Calculated properties

With r2SCAN, we obtain for an O vacancy with added N near the interface of monoclinic HfO2(001) on amorphous SiO2 (z = 0.2 Å into m-HfO2, with z = 0 at interface 1) (remark: one site in one model; shallow levels aren't counted; includes a wider rearrangement of the stack) a lowest-energy charge state with the Fermi level at the valence-band maximum of monoclinic HfO2 of 3 e and a thermodynamically stable charge q with E_F at E_C of monoclinic HfO2 of -1 e.